* amorphous In-Zn oxide (In:Zn = 1:2), O atom (bonded to 1 In and 3 Zn at 1.96 to 2.28 Å), defect-free, quenched sample 6: HSE06 on r2SCAN geometries (remark: such values missed their lab check; a learned potential made the glass) ¹⁷O QCC (C_Q) -1.46 MHz
* dissociation of adsorbed SiF into adsorbed F and Si on Si-terminated HfSi(210), lattice axes ordered b < c < a: RPBE//rev-vdW-DF2 (remark: not checked against measurements) ΔE_rxn (species adsorbed separately) -0.75 eV
* 4H-SiC in P63mc, Si on C's site next to a vacancy of C, on the hexagonal site of C and the quasi-cubic site of C, net spin 0 μB at charge 0 and 1 μB at charge -1: DD-r2SCAN (remark: such values missed their lab check) relaxation energy in charge state 0, from the equilibrium geometry of charge state -1 0.55 eV, Huang–Rhys factor in charge state 0, starting from the geometry of charge state -1 13, effective phonon energy ħΩ in charge state 0, along the 0/-1 configuration coordinate 39 meV, relaxation energy in charge state -1, from the equilibrium geometry of charge state 0 0.53 eV, Huang–Rhys factor in charge state -1, starting from the geometry of charge state 0 12, effective phonon energy ħΩ in charge state -1, along the 0/-1 configuration coordinate 39 meV
* m-WO₃(001)-supported Co_6 cluster (bare support), most favorable stacked or standing-up configuration: r2SCAN+rVV10 (remark: an atom lies within the surface) shortest intracluster Co–Co distance 2.22 Å, shortest bond length to surface O 1.84 Å, Bader charge transfer from the cluster to the support (positive when the cluster loses electrons) 2.58 e, Hirshfeld-partitioned net spin moment on the supported cluster 11.0 μ_B, cluster–support adhesion energy, E_adh (gas-phase cluster fixed in the adsorbed geometry as reference, positive for binding) 8.45 eV
* magnesium monoxide (MgO), pair made of a N-for-O substitution and a N-for-O substitution, charge +2, spin 1, approx. D2h: r2SCAN on HSE06 geometries total net spin on magnesium atoms 0.18 electrons, total net spin on nitrogen atoms 1.68 electrons, total net spin on oxygen atoms 0.13 electrons
* a-InGaZnO₄ with OH coverage of 6.9 nm⁻², O atom (in C6H15O3Ti; bonded to H and Ti; accepting an H bond from O) of the adsorbed product of the step O-Ti(OiPr)3* + H2O → O-Ti(OH)(OiPr)2* + iPrOH (earlier: Ti(OiPr)4 binds at O-H and loses OiPr as iPrOH), 0.86 nm⁻² coverage: PBEsol ΔSCF on r2SCAN+rVV10 geometries (remark: its lab check passed, but had no case like this; one small patch, and a learned potential made the glass; the surface is metastable, as it has a lower form; the product may have lower forms) O 1s core-level binding energy (CLBE, from the surface's pre-adsorption vacuum level, aligned to one measured peak) 535.85 eV, O 1s BE shift from the substrate signal 1.21 eV
* F⁻ attack on the germanium model cluster GeH₂(GeH₃)-GeH₃ with Ge–Ge bond rupture in aqueous solution, without additional explicit water molecules, etchant 1 mol L⁻¹, direct path (no adduct): LC-ωPBE-D3(BJ)/SMD//B3LYP-D4 (remark: this method missed its lab check; rough, as its top isn't a saddle; with so few waters the barrier may be far off; ωB97M-V's barriers for Ge and SiGe are far above those from measured etch rates) overall free-energy barrier ΔG‡ (25 °C, largest climb from the reactants or any earlier minimum) 84.8 kJ mol⁻¹, decadic logarithm of the Eyring–Polanyi rate per bond in s⁻¹ at 25 °C with etchant at 1 mol dm⁻³ -2.1
* reaction Mo((CH3)3CNH2)((CH3)3CN)(NH)* → Mo((CH3)3CN)(NH)* + (CH3)3CNH2* on Mo/N-terminated β-Mo2N(001): RPBE//rev-vdW-DF2 activation energy from the adsorbed reactant 0.37 eV
* the aqueous cleavage of the Si-Si bond of SiH2(SiH3)-SiH3 (a cluster model of silicon) by OH⁻, 1 further explicit water, etchant at 1 mol/L, associative path: r2SCAN-D4/SMD//B3LYP-D4 (remark: this method missed its lab check; the vibrations don't confirm a saddle; with so few waters the separated reactants lie too high, so the etchant seems too reactive) relative Gibbs energy of TS1 (Si-O formation, 25 °C, separated reactants taken as zero) 32.4 kJ mol⁻¹
* isolated Ag adatom at the B-type step (triangular microfacet) on Mg(0001): r2SCAN+rVV10 (remark: this method missed its lab check on metal adatoms; one such structure, met by chance) ΔE_ads relative to the free atom, after incorporation into or rearrangement of the surface -3.117 eV
* AlH₂I* on Al/Cu-terminated η2-CuAl(001), Miller indices in the b < c < a setting: optB88-vdW//rev-vdW-DF2 (remark: the same calculation in rev-vdW-DF2 missed its lab check on binding energies) Gibbs adsorption energy within the harmonic approximation at 200 °C and 10 Pa -0.88 eV, Gibbs adsorption energy within the harmonic approximation at 300 °C and 10 Pa -0.62 eV, Gibbs adsorption energy within the harmonic approximation at 400 °C and 10 Pa -0.35 eV
* V_Ge near the GeO₂/Ge(001) interface, 8.4 Å into Ge from interface 2, 4-fold Ge-coordinated site: HSE (remark: one site in one model; not converged with the cell's size; this method missed its lab check) 0/-1 trap level above the germanium valence band edge 0.03 eV, CTL (0/-1) depth below the Ge CBM 0.64 eV, (0/-1) charge transition level above the a-GeO₂ VBM 3.23 eV, E_C − E_t (0/-1, a-GeO₂) 1.96 eV, -1/-2 trap level above the germanium valence band edge 0.17 eV, CTL (-1/-2) depth below the Ge CBM 0.49 eV
* overlayer of Al₂O₃ on (001)-oriented GaAs terminated by gallium atoms, Ga atom (bonded to 1 O at 1.86 Å, 1 Cl at 2.22 Å and 2 As at 2.41 to 2.42 Å; bonded to the added Cl; 0.8 Å into the GaAs from the interface) at a Ga dangling bond (backed by two As and one O) with added Cl (charge 0; 0.2 Å into the GaAs from the interface) in a stack: HSE06 ΔSCF (remark: atoms' shifts narrowly missed their lab check; one small model of the interface) Ga 2p XPS peak shift towards higher binding energy from the mean peak position inside defect-free GaAs 0.51 eV
* hexagonal vanadium aluminium carbide (V₂AlC) in P6₃/mmc, #194, Os-for-vanadium substitution: r²SCAN (remark: not checked against measurements) Os impurity formation energy, referenced to bulk Os and bulk V 1.46 eV
* silicon substituting for nickel at the coincidence interface of NiAl(110) with N-terminated wurtzite-type AlN(000-1), one impurity atom per 0.93 nm², near-coincidence match of 8:11 surface cells, in-plane rotation 12.4°, misfit accommodated by straining AlN 3.7% and -2.7%: GGA-PBEsol (remark: not checked against measurements; an idealized interface, with no sites tried inside the AlN) energy change on moving the solute from a substitutional site in bulk NiAl to the most stable segregation site -2.46 eV
* fluorinated monoclinic HfO2(001), with 7.6 bridging F per nm², C atom (in C6H15O3Si; bonded to 2 H, O and C; one of 3 alike) of reacted Si(OEt)4 (split into C6H15O3Si (on Hf and O) and C2H5O (on Hf)), coverage 0.95 per nm²: r2SCAN ΔSCF on r2SCAN+rVV10 geometries (remark: not checked against measurements; one of several forms of this termination; the surface is metastable, as it has a lower form; other products may be lower) C 1s CLS relative to the free Si(OEt)4 molecule, C bound to 2 H, O and C 0.19 eV, initial-state part of the C 1s shift (relative to C bonded to 2 H, O and C in gaseous Si(OEt)4) 1.18 eV, final-state (screening) part of the C 1s shift (relative to C bonded to 2 H, O and C in gaseous Si(OEt)4) -0.99 eV